compound  space group  case  method  remark  formation energy [eV]
Mn3Ta2Ge  P63/mmc  neutral Ta vacancy defect (v_Ta), 36-atom cell, from the pure elements  DFT-r2SCAN  -  4.14
La2Co3NiSi4  P-4m2  neutral Co vacancy (site 1 of 3), 30-atom cell, from the pure elements  DFT-HSE06  doubtful: it includes the strain energy of another functional's geometry  1.50
La2HfO5  Cmcm  neutral H interstitial, 48-atom cell, from the pure elements  DFT-PBEsol  -  1.36
Y2Sc3InN6  C2  neutral Sc vacancy (site 3 of 3), 36-atom cell, from the pure elements  DFT-r2SCAN  -  9.72
Al3Cu2Ba  Cmcm  neutral Ba vacancy defect (v_Ba), 24-atom cell, from the pure elements  DFT-r2SCAN  -  2.17
ZnScMg2  F-43m  neutral Mg vacancy defect (v_Mg) (next to 4 Mg and 4 Zn), 32-atom cell, from the pure elements  MACE-MPA-0 (machine-learned potential)  -  1.00
HfZrPd2Cu2Al2  P-4m2  neutral Al-on-Cu antisite, 32-atom cell, from the pure elements  r²SCAN+SOC  doubtful: it includes the strain energy of another functional's geometry  -0.04
YFeIn5  P4/mmm  neutral B interstitial, 28-atom cell, from the pure elements  BEEF-vdW  doubtful: it includes the strain energy of another functional's geometry  1.99
ZrTa2MoS8  Pmm2  neutral Ta vacancy (site 2 of 2), 24-atom cell, from the pure elements  rVV10  doubtful: the cell, or its vacuum, may be too small for this result  5.58
TaSiTe  P4/nmm  neutral Si on the Ta site (Si_Ta), 24-atom cell, from the pure elements  PET-OMat-S (machine-learned potential)  doubtful: it includes the strain energy of another functional's geometry  2.62
HgIn4Se3  Pmn21  neutral In vacancy defect (v_In) (site 1 of 3), 32-atom cell, from the pure elements  DFT-r2SCAN  -  0.45
ZrTi2V3C6  P-1  neutral Ti vacancy, 24-atom cell, from the pure elements  DFT-HSE06  doubtful: it includes the strain energy of another functional's geometry  7.17
Mg6Ag2Ga  P-3m1  neutral Ga-on-Ag antisite, 36-atom cell, from the pure elements  DFT (LDA)  doubtful: it includes the strain energy of another functional's geometry  0.39
Ti2WSi2C5  R3m  neutral Si vacancy defect (v_Si) (site 1 of 2), 40-atom cell, from the pure elements  DFT-r2SCAN  -  6.24
Ga3In5P6As2  Pm  neutral P vacancy defect (v_P) (site 1 of 6), 32-atom cell, from the pure elements  MS0  doubtful: it includes the strain energy of another functional's geometry  2.29
Fe9Co2Pt  P4/mmm  neutral Pt-on-Fe antisite (next to 4 Co and 10 Fe), 24-atom cell, from the pure elements  optB88-vdW  doubtful: it includes the strain energy of another functional's geometry  0.10
Ga3RuTb  Pm-3m  neutral Ru vacancy defect (v_Ru), 30-atom cell, from the pure elements  MACE-MPA-0 (machine-learned potential)  -  1.91
BiSrO3  R3  neutral Sr vacancy defect (v_Sr) (site 2 of 2), 30-atom cell, from the pure elements  rSCAN  doubtful: it includes the strain energy of another functional's geometry  7.77
SnSi2Ge3  Pm  neutral O interstitial, 24-atom cell, from the pure elements  DFT-HSE06  doubtful: it includes the strain energy of another functional's geometry  -2.26
Cu4Hf3Si2  P-62m  neutral Cu vacancy defect (v_Cu) (9-fold site), 27-atom cell, from the pure elements  SOGGA11  doubtful: it includes the strain energy of another functional's geometry  0.25
AlCuPt2  I4/mmm  neutral Pt vacancy defect (v_Pt), 32-atom cell, from the pure elements  DFT-r2SCAN  -  1.94
InCu2  Cmcm  neutral Cu on the In site (Cu_In), 36-atom cell, Cu-rich  MACE-MPA-0 (machine-learned potential)  -  0.17
Hf3Ge  P1  neutral Hf vacancy defect (v_Hf) (next to 4 Ge), 32-atom cell, Hf-rich  DFT-HSE06  doubtful: it includes the strain energy of another functional's geometry  3.29
PtCu  I41/amd  neutral Pt vacancy, 32-atom cell, Pt-rich  DFT-PBEsol  -  1.24
B4P2AsSb  P-4m2  neutral P vacancy, 32-atom cell, from the pure elements  DFT-PBEsol  doubtful: the cell, or its vacuum, may be too small for this result  4.78
Al5GaN4P2  Cm  neutral P vacancy defect (v_P) (site 2 of 2), 24-atom cell, from the pure elements  DFT-HSE06  doubtful: it includes the strain energy of another functional's geometry  2.90
WNb2TaSe8  Pmm2  neutral Ta self-interstitial (Ta_i), 24-atom cell, from the pure elements  r²SCAN+rVV10  -  -0.40
Mo5WN3  P3m1  neutral W vacancy defect (v_W), 36-atom cell, from the pure elements  OFR2  doubtful: it includes the strain energy of another functional's geometry  1.85
BaMg3Ga2  P-1  neutral Ba vacancy, 36-atom cell, from the pure elements  PET-MAD-S 1.6 (machine-learned potential)  -  3.19
Sn2AlY  P4/mmm  neutral H interstitial (H_i), 32-atom cell, from the pure elements  DFT-HSE06  doubtful: it includes the strain energy of another functional's geometry  0.83
Ag2CaTeSe4  Imma  neutral Ag vacancy defect (v_Ag) (site 2 of 2), 32-atom cell, from the pure elements  DFT-PBEsol  -  0.28
H2Ti6O13  C2/m  neutral O vacancy defect (v_O) (site 6 of 7), 42-atom cell, from the pure elements  DFT-PBEsol  -  5.33